Simulation summary

When Be replacing In (Be_In) in cubic diindium trioxide (charge +1, spin 1, on the In site with 6 O at a mean 2.19 Å, about C1 symmetry, nucleus: Be with 3 O at 1.59 to 1.66 Å, part of the defect, 2.95 Å from the atom with the most spin) is calculated with DD-PBE0 on HSE06 geometries (remark: a lower, rearranged state exists), the isotropic ⁹Be HFCC a_iso is 0.46 MHz, the ⁹Be anisotropic hyperfine parameter b (A∥ = a + 2b) is 0.19 MHz, the quadrupole interaction constant eQV_zz/h for ⁹Be is 2.00 MHz and the Voronoi spin population of the atom is -0.005 electrons.